orthorhombic YMoB$_{4}$ (Pbam, #55), (211)-oriented surface, YMoB$_{4}$-terminated, with YMoB$_{4}$ beneath | r2SCAN meta-GGA | surface formation energy 2.48 J m⁻²
L21 Ni$_{2}$NbAl, (110)-oriented surface, Ni$_{2}$NbAl-terminated, with Ni$_{2}$NbAl beneath | r2SCAN meta-GGA | surface formation energy 2.09 J m⁻²
KNaCuSi4O10 (P-1), (010) surface, ending in O over O | r2SCAN meta-GGA | surface formation energy 0.60 J m⁻²
theta-Ni2Si (P63/mmc), (10-10) surface, ending in NiSi over 2 Ni | r2SCAN meta-GGA | surface formation energy 2.23 J m⁻²
CaLaCuSe2S (Cmcm), (130) surface, ending in Cu over CaS | r2SCAN meta-GGA | surface formation energy 0.47 J m⁻²
tetragonal Pt$_{5}$InP (P4/mmm, #123), (001)-oriented surface, terminated by a half-occupied layer of P, with 2 Pt beneath | r2SCAN meta-GGA | surface formation energy 1.40 J m⁻²
WO3 (Pm-3m), (100) surface, ending in half a plane of O over WO2 | r2SCAN meta-GGA | surface formation energy 0.48 J m⁻²
orthorhombic LiIrB (Fddd, #70), (001)-oriented surface, terminated by a half-occupied layer of Li, with Ir beneath | r2SCAN meta-GGA | surface formation energy 2.23 J m⁻²
Ba8PdO2 (C2/m), (001) surface, ending in O over Ba | r²SCAN+rVV10 | surface formation energy 0.37 J m⁻²
triclinic Sn$_{5}$O$_{2}$(PO$_{4}$)$_{2}$ (P-1, #2), (001)-oriented surface, O-terminated, with O and P beneath | r2SCAN meta-GGA | surface formation energy 0.34 J m⁻²
monoclinic LiDyP$_{4}$O$_{12}$ (C2/c, #15), (20-1)-oriented surface, O-terminated, with O and P beneath | r2SCAN meta-GGA | surface formation energy 0.84 J m⁻²
trigonal AgSbTeO$_{6}$ (P-31c, #163), (0001)-oriented surface, terminated by a half-occupied layer of Ag, with 3 O beneath | r2SCAN meta-GGA | surface formation energy 0.35 J m⁻²
tetragonal NdZnAsO (P4/nmm, #129), (100)-oriented surface, NdZnAsO-terminated, with NdZnAsO beneath | r2SCAN meta-GGA | surface formation energy 1.01 J m⁻²
orthorhombic HoCoGa (Pnma, #62), (001)-oriented surface, Ho-terminated, with Ga beneath | r2SCAN meta-GGA | surface formation energy 1.73 J m⁻²
antifluorite Na$_{2}$Te, (110)-oriented surface, terminated by a half-occupied layer of Na$_{2}$Te, with Na$_{2}$Te beneath | r²SCAN+rVV10 | surface formation energy 0.36 J m⁻²
hexagonal Zr$_{5}$Pb$_{3}$Se (P6$_{3}$/mcm, #193), (0001)-oriented surface, terminated by a half-occupied layer of Zr$_{2}$Se, with Zr$_{3}$Pb$_{3}$ beneath | r2SCAN meta-GGA | surface formation energy 1.26 J m⁻²
triclinic Sn$_{2}$Se$_{3}$S (P-1, #2), (100)-oriented surface, terminated by 3 Se, with S beneath | r²SCAN+rVV10 | surface formation energy 0.13 J m⁻²
HgSnSe (Cmme), (111) surface, ending in half a plane of Hg over Sn | r²SCAN+rVV10 | surface formation energy 0.45 J m⁻²
monoclinic Y$_{6}$Se$_{5}$ (C2/m, #12), (10-1)-oriented surface, Y$_{6}$Se$_{5}$-terminated, with Y$_{6}$Se$_{5}$ beneath | r²SCAN+rVV10 | surface formation energy 0.70 J m⁻²
orthorhombic CuIrSiS$_{4}$ (Imma, #74), (110)-oriented surface, terminated by a half-occupied layer of Cu, with 2 S beneath | r2SCAN meta-GGA | surface formation energy 0.79 J m⁻²
CsMgH3 (R-3m), (01-12) surface, ending in half a plane of H over Cs | r2SCAN meta-GGA | surface formation energy 0.34 J m⁻²
C (Fd-3m), (110) surface, ending in C over C | r2SCAN meta-GGA | surface formation energy 5.63 J m⁻²; vs experiment: C (diamond, Fd-3m): surface energy 5 J/m² (freshly cleaved, rounded value)
monoclinic CsCN$_{5}$ (P2$_{1}$/c, #14), (011)-oriented surface, N-terminated, with CsN beneath | r2SCAN meta-GGA | surface formation energy 0.17 J m⁻²
tetragonal BaMnAsF (P4/nmm, #129), (100)-oriented surface, BaMnAsF-terminated, with BaMnAsF beneath | r2SCAN meta-GGA | surface formation energy 0.85 J m⁻²
CaMnSn (P4/nmm), (100) surface, ending in CaMnSn over CaMnSn | r2SCAN meta-GGA | surface formation energy 1.02 J m⁻²
mullite-type Bi$_{2}$Fe$_{2}$Ga$_{2}$O$_{9}$, (001)-oriented surface, terminated by a half-occupied layer of Bi$_{2}$O$_{2}$, with 2 O beneath | r²SCAN+U | surface formation energy 0.77 J m⁻²
tetragonal CoIr$_{4}$ (I4/m, #87), (110)-oriented surface, terminated by a half-occupied layer of Co, with Ir beneath | r2SCAN meta-GGA | surface formation energy 3.06 J m⁻²
Y5Al4 (C2/m), (001) surface, ending in half a plane of Y over Al | r2SCAN meta-GGA | surface formation energy 1.22 J m⁻²
orthorhombic Sr$_{3}$InP$_{3}$ (Pnma, #62), (100)-oriented surface, P-terminated, with Sr beneath | r²SCAN+rVV10 | surface formation energy 0.61 J m⁻²
Cu10Hg3Zn2Sn5S20 (C2), (001) surface, ending in half a plane of Hg over S, Cu, S, Sn, S, Cu, S, Hg, S, Cu, S, Sn and S | r2SCAN meta-GGA | surface formation energy 0.48 J m⁻²
tetragonal FeGa$_{5}$ (I4/mcm, #140), (110)-oriented surface, terminated by a half-occupied layer of Ga, with Ga beneath | r2SCAN meta-GGA | surface formation energy 0.84 J m⁻²
monoclinic TiGeSi (C2/c, #15), (001)-oriented surface, TiGeSi-terminated, with TiGeSi beneath | r2SCAN meta-GGA | surface formation energy 1.79 J m⁻²